First-principles data

compound & space group & system & functional & remark & result \\
\hline
fluorinated β-phase Ga2O3(010) with 11.6 F per square nanometre & - & reaction Ga* + F* + Al(CH3)3(g) → Ga(CH3)* + AlF(CH3)2(g) at a top Ga atom (originally bonded to 3 F and 2 O), 1.37 nm² cell & HSE06-D3(BJ)//r2SCAN+rVV10 & not checked against measurements; the surface is metastable, as it has a lower form & reaction energy of the ligand's uptake -1.35 eV \\
gaseous WHF5 & - & name: pentafluorohydridotungsten & binary-encounter-Bethe (BEB) theory on Hartree-Fock orbitals with an ωB97M-V threshold & not checked against measurements; Hartree-Fock's electronic state may differ from DFT's & maximum total electron ionization cross section σ_max 8.27 Å²; incident electron energy at maximum ionization cross section 123 eV \\
F-doped amorphous In-Ga-O (one F_O, In:Ga = 2:1) & - & at an O site originally bonded to Ga at 1.86 Å, Ga at 1.94 Å, In at 2.26 Å & HSE06 (relaxed in HSE06) & a learned potential made the glass; not checked against measurements; one site in one model & O vacancy filling energy relative to ½F2 (q = 0 empty, q = +1 filled, E_F at the CBM, negative if exothermic) -5.14 eV; O vacancy filling energy relative to ½F2 (q = +2 empty, q = +1 filled, E_F at the CBM, negative if exothermic) -3.63 eV \\
Ge & Fd-3m & coherent twin boundary with (111) as the twin plane & LDA on r2SCAN geometries & not checked against measurements & fault energy per unit area 31.7 mJ/m² \\